* La2Ag3Al [Fmmm]: r²SCAN near-Fermi-level density of states (DOS, window half-width ≈ 0.4 eV) 0.758 states/eV per atom
* Pb2WTiO6 [C2/m]: PBEsol E_form -2.00 eV/atom